Calculations on the (110) surface of Rh4Co (I4/m) (8.3 Å film) with HSE06 hybrid DFT yield a density of states within about 0.2 eV of the Fermi level of 0.453 states/eV per atom, a spin polarisation near the Fermi level of -66.17 % and a largest spin moment on one atom of 2.460 μB. With DFT-LDA, we obtain for a (101̄0)-oriented IrPt₂ surface (#164) (12.0 Å film) a density of states within about 0.2 eV of the Fermi level of 1.558 states/eV per atom. With HSE12s, we obtain for a 2D sheet of Sn₃Se₄ (#166) (2 layers) (remark: doubtful) a density of states within about 0.2 eV of the Fermi level of 0.365 states/eV per atom. Calculations on a (100)-oriented Cu₂GeSSe₂ surface (#44) (11.7 Å film) with r2SCAN meta-GGA yield a density of states within about 0.2 eV of the Fermi level of 0.403 states/eV per atom. With vdW-DF2, we obtain for a (101̄0)-oriented Y₃RuAl₃Sn₂ surface (#189) (6.2 Å film) a density of states within about 0.2 eV of the Fermi level of 0.940 states/eV per atom. Calculations on a 2D sheet of VSn₂Se₆ (#148) (2 layers) with r2SCAN+D3(BJ) (remark: doubtful: the cells may differ in a second way, such as a distortion that only some of them made, so their differences needn't come from the stated change) yield a density of states within about 0.2 eV of the Fermi level of 0.250 states/eV per atom. With rMS-RPBEl, we obtain for the (110) surface of LaCuIn2 (Cmcm) (8.3 Å film) a density of states within about 0.2 eV of the Fermi level of 0.788 states/eV per atom. With r2SCAN+SOC, we obtain for a 2D sheet of Pd₅BiSe₂ (#139) (3 layers) a density of states within about 0.2 eV of the Fermi level of 0.545 states/eV per atom. Calculations on a thin film exposing the (111) face of Ti₃Ga (about 9 Å thick, with Au for the outermost Ga) with DFT-LDA yield a density of states within about 0.2 eV of the Fermi level of 1.399 states/eV per atom and a largest spin moment on one atom of 0.000 μB. Calculations on a (100)-oriented YCuBC surface (#129) (7.1 Å film) with OFR2 yield a density of states within about 0.2 eV of the Fermi level of 0.410 states/eV per atom. With HSEsol, we obtain for the (10-10) surface of Zr2Si (P-62m) (12.7 Å film) a density of states within about 0.2 eV of the Fermi level of 0.584 states/eV per atom. With HSE03, we obtain for a (100)-oriented Ta₆Nb surface (#12) (5.1 Å film) a density of states within about 0.2 eV of the Fermi level of 0.964 states/eV per atom. Calculations on Ba₂Rh (#136) with GGA-PBEsol yield a density of states within about 0.2 eV of the Fermi level of 1.056 states/eV per atom. Calculations on the (110) surface of FeCoNi3 (I4mm) (3.5 Å film) with HSE06 hybrid DFT (remark: doubtful: the cells may be in different spin or electronic states, so their differences needn't come from the stated change) yield a density of states within about 0.2 eV of the Fermi level of 0.132 states/eV per atom, a spin polarisation near the Fermi level of 65.67 % and a largest spin moment on one atom of 3.391 μB. Calculations on a (110)-oriented Ta₂WMn surface (#225) (4.4 Å film) with HISS yield a density of states within about 0.2 eV of the Fermi level of 0.740 states/eV per atom. Calculations on Mg₂Ir₂Si (#127) with TM yield a density of states within about 0.2 eV of the Fermi level of 0.457 states/eV per atom.